First-principles data

- rocksalt CZr, single sulfur impurity atom: r²SCAN (remark: it replaces C; with a chemical potential of -1.29 eV for the replaced atom) ΔH_sol (elemental solute reference) -2.77 eV
- 1:2 ordered perovskite Ba3MgNb2O9 (0001), terminated by a half layer of Mg, with BaO3 beneath: r²SCAN γ_surf 1.23 J/m^2